DFT results

formula	space group	method	computed band-gap energy [eV]
C14H10CdN12S2	P21/c	HSE06	3.2